r2SCAN run on tetragonal Sr2NiMoO6(112) slab finished: surface energy = 1.2 J/m2
r2SCAN+D4 run on TaSe5(041) slab (Cmcm, orthorhombic) finished: surface energy = 0.1 J/m2